* ZrHfSe₄ [P2/c], isolated sheet, layer count 2: HSE06@PBE theoretical E_g^dir 1.336 eV